Calculated properties

We ran DFT-HSE06 on orthorhombic ZrAuSb (Pnma) and found that its density of electronic states g(E) within roughly 0.4 eV on either side of the Fermi level is 0.302 states/eV per atom.

When Mo3VS2Se6 (Pm) (-2.4% biaxial strain in the (001) plane) is calculated with vdW-DF-C09, the density of electronic states g(E) within roughly 0.4 eV on either side of the Fermi level is 0.303 states/eV per atom.

We ran DFT-PBEsol on orthorhombic TaNb$_{5}$Co$_{4}$Ni$_{2}$ (Imm2) and found that its density of electronic states g(E) within roughly 0.4 eV on either side of the Fermi level is 1.026 states/eV per atom, its DOS spin polarization near E$_{F}$ is 0.74 % and its maximum spin magnetic moment on a single atom is 0.128 μB.

When orthorhombic PbCdSn$_{2}$Te$_{4}$ (Imma) is calculated with DFT-PBEsol, the density of electronic states g(E) within roughly 0.4 eV on either side of the Fermi level is 0.230 states/eV per atom.

When trigonal Ba$_{3}$FeSn$_{2}$O$_{9}$ (P$\bar{3}$m1) is calculated with DFT-PBEsol, the density of electronic states g(E) within roughly 0.4 eV on either side of the Fermi level is 0.129 states/eV per atom, the DOS spin polarization near E$_{F}$ is 44.45 % and the maximum spin magnetic moment on a single atom is 3.043 μB.

When rhombohedral RhFeNi$_{2}$O$_{6}$ (R3) (R3-type order, 50% pairs of dissimilar atoms) is calculated with DFT-PBEsol (remark: doubtful), the density of electronic states g(E) within roughly 0.4 eV on either side of the Fermi level is 0.620 states/eV per atom, the DOS spin polarization near E$_{F}$ is -43.97 %, the maximum spin magnetic moment on a single atom is 1.499 μB and the energy measured from that of the R3 ordering with an unlike-pair fraction of 100% is 1.836 meV/atom.

When FePt3Ni12 (P4/mmm) (on the lattice of FeCo3Ni12) is calculated with v2-sregTM, the density of electronic states g(E) within roughly 0.4 eV on either side of the Fermi level is 1.093 states/eV per atom, the DOS spin polarization near E$_{F}$ is -50.55 % and the maximum spin magnetic moment on a single atom is 2.795 μB.

We ran DFT-PBEsol on monoclinic Li$_{2}$TaO$_{3}$ (C2/c) and found that its density of electronic states g(E) within roughly 0.4 eV on either side of the Fermi level is 0.310 states/eV per atom and its energy relative to the ordered C2/m structure is 16.18 meV/atom.

We ran SG4 on tetragonal NiPtRu$_{6}$ (P4/nmm) and found that its density of electronic states g(E) within roughly 0.4 eV on either side of the Fermi level is 1.156 states/eV per atom.

We ran AM05 on cubic Fe$_{6}$GeO$_{8}$ (Fm$\bar{3}$m) (at 6 gigapascals) and found that its density of electronic states g(E) within roughly 0.4 eV on either side of the Fermi level is 0.868 states/eV per atom, its DOS spin polarization near E$_{F}$ is -94.56 % and its maximum spin magnetic moment on a single atom is 1.922 μB.

When orthorhombic Zr$_{4}$In$_{2}$AlGa (Cmmm) (+2% equibiaxial strain in (001)) is calculated with r²SCAN-L, the density of electronic states g(E) within roughly 0.4 eV on either side of the Fermi level is 0.670 states/eV per atom.

We ran BEEF-vdW on trigonal Lu$_{9}$Al$_{3}$O$_{2}$ (P$\bar{3}$m1) and found that its density of electronic states g(E) within roughly 0.4 eV on either side of the Fermi level is 0.709 states/eV per atom.

When tetragonal Sr$_{3}$Au$_{2}$Fe$_{2}$O$_{5}$Se$_{2}$ (I4/mmm) is calculated with DFT (LDA), the density of electronic states g(E) within roughly 0.4 eV on either side of the Fermi level is 0.347 states/eV per atom, the DOS spin polarization near E$_{F}$ is -30.43 % and the maximum spin magnetic moment on a single atom is 2.988 μB.

We ran DFT-r2SCAN on AgCu2O4 (Imma) (-1% biaxial strain in the (010) plane) and found that its density of electronic states g(E) within roughly 0.4 eV on either side of the Fermi level is 0.433 states/eV per atom, its strain energy per atom is 1.391 meV/atom and its mean in-plane stress σ$_{∥}$ (positive = tensile) is -1.418 GPa.

When Pt5Zn3 (Pbam) is calculated with BEEF-vdW, the density of electronic states g(E) within roughly 0.4 eV on either side of the Fermi level is 0.561 states/eV per atom.

We ran DFT-PBEsol on Ba6NiAu (P-31c) and found that its density of electronic states g(E) within roughly 0.4 eV on either side of the Fermi level is 0.920 states/eV per atom, its modulus of rigidity (Hill average) is 8.30 GPa, its VRH Young's modulus is 20.79 GPa, its elastic tensor component C$_{11}$ is 24.68 GPa, its elastic tensor component C$_{12}$ is 8.39 GPa and its elastic tensor component C$_{13}$ is 7.85 GPa.

We ran DFT-PBEsol on orthorhombic Nb$_{11}$W (Immm) (at 20 gigapascals) and found that its density of electronic states g(E) within roughly 0.4 eV on either side of the Fermi level is 1.177 states/eV per atom.

When rhombohedral Nb$_{4}$Mo$_{2}$Co$_{7}$ (R3m) (+3.6% equibiaxial strain in (0001)) is calculated with DFT-r2SCAN, the density of electronic states g(E) within roughly 0.4 eV on either side of the Fermi level is 1.076 states/eV per atom, the DOS spin polarization near E$_{F}$ is -17.35 % and the maximum spin magnetic moment on a single atom is 1.945 μB.

When Mo4ReS6Te4 (R3m) is calculated with rev-vdW-DF2, the density of electronic states g(E) within roughly 0.4 eV on either side of the Fermi level is 0.285 states/eV per atom.

When tetragonal Zr$_{4}$MoGa$_{3}$ (I4/mcm) is calculated with DFT-PBEsol, the density of electronic states g(E) within roughly 0.4 eV on either side of the Fermi level is 0.906 states/eV per atom.

We ran DFT (LDA) on tetragonal BaTa$_{7}$O$_{9}$ (P4/mmm) and found that its density of electronic states g(E) within roughly 0.4 eV on either side of the Fermi level is 0.228 states/eV per atom.

When monoclinic Ba$_{3}$HfZr$_{2}$P$_{6}$ (C2/m) is calculated with DFT-HSE06, the density of electronic states g(E) within roughly 0.4 eV on either side of the Fermi level is 0.104 states/eV per atom.

We ran DFT-r2SCAN on orthorhombic FePdB$_{2}$ (Imma) (spins antiparallel between neighbouring (010) planes) and found that its density of electronic states g(E) within roughly 0.4 eV on either side of the Fermi level is 0.379 states/eV per atom and its maximum spin magnetic moment on a single atom is 1.664 μB.

We ran DFT-PBEsol on orthorhombic FePtNi$_{14}$ (Amm2) and found that its density of electronic states g(E) within roughly 0.4 eV on either side of the Fermi level is 1.436 states/eV per atom, its DOS spin polarization near E$_{F}$ is -60.39 %, its modulus of rigidity (Hill average) is 101.1 GPa, its VRH Young's modulus is 264.7 GPa, its maximum spin magnetic moment on a single atom is 2.760 μB and its VRH Poisson's ratio is 0.309.

We ran optB86b-vdW on trigonal Ta$_{3}$Nb$_{2}$CrC$_{6}$ (P3m1) (uniaxial [1$\bar{1}$00] strain of -4.5%) and found that its density of electronic states g(E) within roughly 0.4 eV on either side of the Fermi level is 0.407 states/eV per atom, its DOS spin polarization near E$_{F}$ is 15.03 % and its maximum spin magnetic moment on a single atom is 1.574 μB.

When rhombohedral Pb$_{3}$Si$_{13}$ (R3m) is calculated with DFT-PBEsol, the density of electronic states g(E) within roughly 0.4 eV on either side of the Fermi level is 0.173 states/eV per atom.

When monoclinic CrPt$_{5}$ (Pm) (uniaxial strain ∥ [010]: +2.4%, transverse dimensions constant) is calculated with HSE03, the density of electronic states g(E) within roughly 0.4 eV on either side of the Fermi level is 0.661 states/eV per atom, the maximum spin magnetic moment on a single atom is 3.489 μB, the strain energy per atom is 10.50 meV/atom and the uniaxial stress (tension positive) is 8.868 GPa.

We ran DFT-r2SCAN on orthorhombic Ti$_{2}$Mn$_{2}$Ir$_{2}$GaSi (C222) (parallel spins) and found that its density of electronic states g(E) within roughly 0.4 eV on either side of the Fermi level is 0.538 states/eV per atom, its DOS spin polarization near E$_{F}$ is -72.43 % and its maximum spin magnetic moment on a single atom is 0.620 μB.

We ran MS1 on trigonal Fe$_{2}$Co$_{3}$Ge (P$\bar{3}$m1) and found that its density of electronic states g(E) within roughly 0.4 eV on either side of the Fermi level is 0.436 states/eV per atom, its DOS spin polarization near E$_{F}$ is -26.78 % and its maximum spin magnetic moment on a single atom is 3.054 μB.

We ran DFT-r2SCAN on rhombohedral In$_{2}$Ga$_{5}$Bi$_{7}$ (R3m) and found that its density of electronic states g(E) within roughly 0.4 eV on either side of the Fermi level is 0.109 states/eV per atom.

We ran DFT-HSE06 on La4Ni6Au2SiGe7 (I-42m) (+2% biaxial strain in the (001) plane) and found that its density of electronic states g(E) within roughly 0.4 eV on either side of the Fermi level is 0.378 states/eV per atom and its mean in-plane stress σ$_{∥}$ (positive = tensile) is 3.191 GPa.

When hexagonal ErTi$_{3}$N$_{4}$ (P6$_{3}$/mmc) is calculated with BEEF-vdW, the density of electronic states g(E) within roughly 0.4 eV on either side of the Fermi level is 0.770 states/eV per atom, the DOS spin polarization near E$_{F}$ is -54.41 % and the maximum spin magnetic moment on a single atom is 2.470 μB.